We ran r2SCAN on Mg$_4$B$_6$O$_{13}$ (No. 217) and found that its avg. Bader vol. (Mg) is 5.2 Å^3, its avg. Bader vol. (B) is 1.1 Å^3 and its avg. Bader vol. (O) is 14.0 Å^3.